Pd2Cd3 (P4132), (111) surface; RPBE (remark: relaxed again to a volume 9% larger than its try's); DFT (RPBE) adsorption energy for H*: -0.06 eV